pristine Co(0001), surface Co atom (bonded to 9 Co, and to Cl of the adsorbate; level with the adsorbate-free surface's top heavy atom; one of 2 alike) beside reacted ClF3 (split into Cl (on Co) and 3 × F (on Co)), adsorbed at an areal density of 1.19/nm² by r2SCAN on r2SCAN+rVV10 geometries (remark: other products may be lower) → ground-state QTAIM charge of Co 0.15 e, final-state Bader charge of Co, including the core-hole charge 0.02 e, local spin moment ms(Co) in the ground state 1.87 μ_B, local spin moment ms(Co) with the core hole present 0.54 μ_B
wz-Al₀.₇₅Sc₀.₂₅N with a cation-site La concentration of 8.33%, (0001) film, εxx = εyy = -3%, single SQS cell (Al₃₂Sc₁₂La₄N₄₈) by r2SCAN+rVV10 → mass density 3.934 g cm⁻³, effective polar phonon frequency (⊥ c) 568 cm⁻¹, effective polar optical phonon frequency parallel to the c axis 484 cm⁻¹
O substituting for one Cu atom at a depth of 1.0 Å in Al-terminated θ-CuAl₂(001), O displaced from the lattice site after relaxation by rev-vdW-DF2 → signed vertical distance of O above the clean slab's top atoms 0.52 Å, off-center displacement of O 1.70 Å, r(O–nearest Al) 1.86 Å, net Bader charge of O -1.75 e, largest host-lattice atomic displacement u_max 1.09 Å
cleavage of hydrogen from surface-bound CH₃NH, with CH₃N and H both staying adsorbed, on RuAl(100) terminated by aluminum by optB88-vdW//rev-vdW-DF2 (remark: the same calculation in rev-vdW-DF2 missed its lab check) → Ea from the adsorbed reactant 1.44 eV
wurtzite-type GaN with magnesium substituted on 8.33% and zirconium on 8.33% of the cation sites, (0001) film, εxx = εyy = 0%, single SQS cell (Ga₄₀Mg₄Zr₄N₄₈) by DFT-r2SCAN (remark: not checked against measurements) → cell length a 3.239 Å, cell length c 5.204 Å
amorphous multicomponent oxide with In, Ga and Zn cations in a mole ratio of 4:1:1, O atom (neighbours In at 2.14 Å (which has 5 O), In at 2.18 Å (5 O), In at 2.22 Å (4 O), In at 2.23 Å (5 O); 2.48 Å from the defect) at an O vacancy (charge 0; the missing O was bonded to 3 In; nearest metals In at 1.5 Å, In at 1.9 Å, In at 2.9 Å, In at 3.5 Å and In at 3.7 Å) by LAK with a full core hole on r2SCAN geometries (remark: such values missed their lab check; a learned potential made the glass; the structure isn't a minimum in HSE06) → O K-edge XANES onset shift (same atom, with defect minus without) -0.38 eV, O K-edge XAS centroid shift vs. the same atom in the defect-free structure -0.24 eV
reduced-density amorphous InGaZnO₄ (ρ = 5.53 g cm⁻³), Ga atom (bonded to 4 O at 1.79 to 1.89 Å), undefected host, quenched structure no. 5 by LAK on r2SCAN geometries (remark: such values missed their lab check; a learned potential made the glass) → C_Q (e²qQ/h) of ⁷¹Ga -17.8 MHz
gas-phase reaction MoCl5(py) → MoCl5 + pyridine, py: pyridine by ωB97M(2)//PBE0-D3(BJ) (remark: this method missed its lab check) → enthalpy of bond dissociation at 298 K 115.7 kJ/mol
bare TiN(100) surface, inhibitor layer of butylamine (bound by BuNH2 → C4H10N* + ½ H2), 1.78 nm² surface unit cell by RPBE//r2SCAN+rVV10 (remark: r2SCAN+rVV10 missed its lab check on layers' densities and losses) → coverage-dependent reaction energy per added molecule (0 to 0.6 molecules per nm²) 0.26 eV, coverage-dependent reaction energy per added molecule (0.6 to 1.1 molecules per nm²) 0.32 eV, coverage-dependent reaction energy per added molecule (1.1 to 1.7 molecules per nm²) 0.35 eV, coverage-dependent reaction energy per added molecule (1.7 to 2.2 molecules per nm²) 0.38 eV, coverage-dependent reaction energy per added molecule (2.2 to 3.4 molecules per nm²) 0.43 eV, coverage-dependent reaction energy per added molecule (3.4 to 3.9 molecules per nm²) -0.30 eV
Σ57 (871)[-111] symmetric tilt grain boundary in fcc Ir by r2SCAN + Landauer transport (remark: this method missed its lab check) → area-normalized resistance 0.366 fΩ m², average reflection probability R 42.5 %, G/A (Landauer) 1.160 ×10¹⁵ S/m²
Cu native-oxide surrogate, Cu₂O(100) with 5.6 bridging OH per square nanometer, reaction Ru(acac)2(CO)2 → Ru(acac)2(CO)* + CO (Ru(acac)2(CO)2 = bis(acetylacetonato)dicarbonylruthenium), 1.43 nm² surface unit cell by r2SCAN+rVV10 (remark: this method missed its lab check on barriers) → energy barrier with respect to the adsorbed state 1.57 eV, transition-state energy referenced to the reactants at infinite separation 0.43 eV
second transition state in the aqueous cleavage of the Si-H bond of Si(OSiH3)(SiH3)(OH)-H (a cluster model of silicon with oxygen) by HF, 3 further explicit waters, etchant at 1 mol/L, associative path; at this point: Si-H breaks and 3 H transfers by B3LYP-D4/C-PCM → Si–H distance to the leaving group 1.684 Å, magnitude of the imaginary vibrational frequency 851 cm⁻¹